DFT results

Formula; System; Method; Remark; σ_peak (O K-edge absorption, 1st of 6 peaks) [Mb]; X-ray absorption cross-section σ at the 2nd of 6 O K-edge peaks [Mb]; O K-edge XAS peak height (absolute cross section, 3rd of 6 peaks) [Mb]; O K-edge XAS peak cross-section (peak 4 of 6) [Mb]; O K-edge XAS peak cross-section (peak 5 of 6) [Mb]; O K-edge XAS peak cross-section (peak 6 of 6) [Mb]
a-In-Zn-O (cation ratio In:Zn = 5:1); "O atom (neighbours In at 2.11 Å (which has 5 O), In at 2.14 Å (5 O), In at 2.20 Å (5 O); 3.22 Å from the defect) at an O vacancy (charge +2; the missing O was bonded to 3 In; nearest metals In at 2.3 Å, In at 2.5 Å, In at 3.0 Å, In at 3.6 Å and In at 3.7 Å), broadened by 1 eV, energy scale aligned to the experimental peak of ZnO"; LAK with a full core hole on r2SCAN geometries; "not checked against measurements; a learned potential made the glass; includes a lasting rearrangement of the glass"; 0.74; 0.79; 0.78; 0.65; 0.61; 0.39